compound, space group, functional, electronic density of states near the Fermi level (within about 0.2 eV) [states/eV per atom]
Hf2Ru6B, Fm-3m, SCAN+rVV10, 1.097